Computed values

nitrided SiO2 on Si(110), Si dangling bond (backed by three Si, a centre of the Pb family) (charge +1; 1.1 Å into the Si from the interface; nearest its centre are Si at 0.0 Å, Si at 2.3 Å and Si at 2.3 Å) in a stack by PBEsol on HSE06 geometries (remark: atoms' shifts narrowly missed their lab check; one small model of the interface) => initial-state Si 2p binding-energy shift caused by the defect (one atom 4.1 Å from the defect's centre, the higher in value of 2 sorts there) 0.40 eV, initial-state O 1s binding-energy shift caused by the defect (one atom 4.1 Å from the defect's centre) 0.27 eV